{"compound": "rhombohedral Sc8N5", "space_group": "R-3m, #166", "method": "r2SCAN", "formation energy [eV per atom]": -1.67}